Computed values

At the transition-state theory on optB88-vdW//r2SCAN+rVV10 level, methoxo(methyl)bis(methylcyclopentadienyl)hafnium adsorbed on α-cristobalite SiO2(101) with 4.9 NH2 per nm² (1.63 nm² cell, gas at 10 Pa) (remark: not checked against measurements; the slab has a lower form; the surface is metastable, as it has a lower form) shows a log10 of the fractional coverage of physisorbed or chemisorbed intact molecules in equilibrium with the gas at 250 °C, not counting reactions of -4.5.
According to rev-vdW-DF2//r2SCAN+rVV10, the reaction O-H* + Hf(OiPr)4 → O-Hf(OiPr)3* + iPrOH (Hf(OiPr)4 = tetraisopropoxohafnium) on amorphous HfO2 with 6.7 OH per nm² (2.39 nm² cell) (remark: not checked against measurements; one patch of a glass that a learned potential made) has a reaction energy to the adsorbed products, relative to the separated reactants of -2.24 eV, a reaction energy to the fully separated products, referenced to the separated reactants of -1.50 eV, a ΔEr for non-interacting reactants going to non-interacting products, with the surface annealed of -1.64 eV and an energy of desorption of the volatile product of 0.74 eV.
At the transition-state theory on rev-vdW-DF2//r2SCAN+rVV10 level, the reaction Mo(cht)(CO)3 → Mo(cht)(CO)2* + CO* (Mo(cht)(CO)3 = tricarbonyl(cycloheptatriene)molybdenum) at a full inhibitor layer of butylphosphonic acid (bound by BuPO3H2 → PC4H10O3* + ½ H2; 5.4 per nm²) on bare (110) face of tungsten (1.48 nm² cell, gas at 10 Pa) (remark: not checked against measurements; a structure isn't fully relaxed; from a constrained structure, not a true saddle; the final products' energy is unknown; with estimated vibrations) shows a log10 of the net rate per site in s⁻¹ at 150 °C, ignoring competing reactions of -102.8, a log10 of the net rate per site in s⁻¹ at 250 °C, ignoring competing reactions of -84.0 and a log10 of the net rate per site in s⁻¹ at 350 °C, ignoring competing reactions of -71.2.
According to transition-state theory on optB88-vdW//r2SCAN+rVV10, the reaction HfCp(NMe2)3 → C11H22HfN3* + H* (by C-H scission; HfCp(NMe2)3 = (cyclopentadienyl)tris(dimethylamido)hafnium) at a full inhibitor layer of (dimethylamino)trimethylsilane (bound by SiMe3(NMe2) → SiC5H14N* + ½ H2; 1.9 per nm²) on bare Ru(0001) (1.57 nm² cell, gas at 10 Pa) (remark: not checked against measurements; an unconfirmed saddle; the inhibitors move aside, over an unknown barrier; with estimated vibrations) has an activation energy of the reaction from the adsorbed state, from the local Arrhenius slope at 250 °C of 1.02 eV and a log k (base 10, k in s⁻¹) for the surface reaction from the adsorbed state at 250 °C of -1.4.